| Formula | Symmetry | Case | Theory | Remark | Work function [eV] |
|---|---|---|---|---|---|
| tetragonal InAu₂ | I4/mcm | (101) facet, 13.6-Å-thick slab | r²SCAN | - | 4.61 |
| tetragonal LaMg₈ | I4/mmm | (110) facet, 13.6-Å-thick slab | r²SCAN | - | 3.43 |
| ScAgGa | Immm | (100) surface, 6.7 Å film | vdW-DF2 | - | 4.10 |
| tetragonal Sn₄Co | I4₁/acd | (001) facet, 5.8-Å-thick slab | LDA | - | 4.47 |
| monoclinic In₃Ag₂Au₅ | C2/c | (001) facet, 5.2-Å-thick slab | r²SCAN | - | 4.30 |
| tetragonal GaVHf | P4/nmm | (100) facet, 7.4-Å-thick slab | LDA | - | 4.14 |
| SnCa₃Se₄ | - | film with its surfaces parallel to the (110) planes, slab thickness ca. 12 Å, Miller indices {100} in the underlying cubic lattice, Cd substitution at the outermost Ca positions | optPBE-vdW | doubtful | 5.12 |
| RhPt2 | I41/amd | (001) surface, 11.6 Å film | TM | - | 5.45 |
| hexagonal GaPtCa | P-6m2 | (11-20) facet, 8.6-Å-thick slab | HISS | - | 3.71 |
| Co4Zn | I4/m | (100) surface, 8.3 Å film | r²SCAN | - | 4.10 |
| rhombohedral ZnTaTiC | R3m | (11-20) facet, 6.1-Å-thick slab | r²SCAN | - | 3.18 |
| rhombohedral CuFeO₃ | R-3 | (0001) facet, 18.2-Å-thick slab | GGA-PBEsol | not the ground state | 5.33 |
| tetragonal Hf₂ScSi₂ | P4/mbm | (100) facet, 14.0-Å-thick slab | TM | - | 3.79 |
| cubic AuPtScMg | F-43m | (110) facet, 6.9-Å-thick slab | HSE | - | 3.88 |
| cubic AlIrMn₂ | F-43m | (110) facet, 8.3-Å-thick slab | r²SCAN | - | 4.55 |
| monoclinic GeSeTe | C2/m | freestanding sheet, 1 layer thick | r2SCAN+D3(BJ) | doubtful | 4.78 |
| orthorhombic Rh₂W | Pnma | (010) facet, 8.7-Å-thick slab | WC | - | 4.85 |
| trigonal Nb₆CN₂ | P-31m | (10-10) facet, 4.6-Å-thick slab | r²SCAN | - | 3.40 |
| tetragonal Al₃Co₄Ta | I4/mmm | (100) facet, 10.2-Å-thick slab | HSE12 | doubtful | 4.46 |
| monoclinic Ti₅ZrC₆ | C2/m | (010) facet, 9.3-Å-thick slab | r2SCAN+SOC | - | 3.83 |
| Hf2PdCu | P4/mmm | (110) surface, 9.2 Å film | HISS | - | 4.19 |
| Nb₅Ta₂ | - | film with its surfaces parallel to the (0001) planes, slab thickness ca. 13 Å, Miller indices {111} in the underlying cubic lattice, Mo substitution at the outermost Ta positions | LDA | - | 4.38 |
| monoclinic PdZrSrTe₃ | P2₁/m | (010) facet, 6.2-Å-thick slab | r²SCAN | - | 4.32 |
| NiIrSrSb₂ | - | film with its surfaces parallel to the (100) planes, thickness ≈ 11 Å, indices referred to the ordered cell, Rh substituted for the outermost Ir | HSE | - | 4.03 |